Calculated properties

compound, symmetry, system, functional, remark, surface energy [J/m²], observed
ordered Ge0.5Si0.5O2, Cmmm, "(010) face, 9.2 Å film", rigid-ion Morse (force field), -, 1.95, -
S, Pm-3m, "(001) surface, 10.2 Å film", MACE-MPA-0 (machine-learned potential), "doubtful: the cells may differ in a second way, such as a distortion that only some of them made, so their differences needn't come from the stated change", -0.30, -
chalcopyrite CuAlTe2, -, "(110) face, 6.4 Å film", CHGNet 0.3.0 (machine-learned potential), -, 0.15, -
delta-WN, -, "(11-20) face, 11.4 Å film", DFT (LDA), doubtful: it includes the strain energy of another functional's geometry, 2.28, -
gallium phosphide (GaP), -, "(110) face, 9.6 Å film", CHGNet 0.3.0+D3(BJ) (machine-learned potential), -, 0.69, "surface energy = 1.9 J/m² (zinc-blende, (110) face)"
NbW2Mo3 intermetallic, C2/m, "(100) face, 4.7 Å film", DFT-PBEsol, -, 4.12, -
cobalt selenide (CoSe), P63/mmc, "(11-20) face, 3.5 Å film", SevenNet-l3i5 (machine-learned potential), -, 0.10, -
AuCuBi intermetallic, P4/nmm, "(100) face, 10.5 Å film", DFT (LDA), doubtful: it includes the strain energy of another functional's geometry, 0.87, -
ordered W0.5Mo0.5N, P3m1, "(11-20) face, 4.4 Å film", DFT-PBE, doubtful: it includes the strain energy of another functional's geometry, 1.30, -
zinc-blende BP, -, "(110) face, 16.0 Å film", AM05, doubtful: it includes the strain energy of another functional's geometry, 2.20, -
titanium nickel silicide (TiNiSi4), P4/mmm, "(101) face, 6.3 Å film", DFT-PBEsol, -, 1.55, -
ordered Mg0.5Cd0.5Se, I-42d, "(110) face, 12.7 Å film", PBE+D3, doubtful: it includes the strain energy of another functional's geometry, 0.54, -